DFT results

r2SCAN+rVV10 run on SiO2/Si0.75Ge0.25(001) strained to Si, Si dangling bond (backed by two Si and one Ge, a model of the Pb1 centre) near the interface, 1.0 Å into the Si0.75Ge0.25 from interface 1, total charge 0, reaction: Si-F + H2O → Si-OH + HF (remark: one path at one site in one model; not checked against measurements) finished: reaction energy = 0.39 eV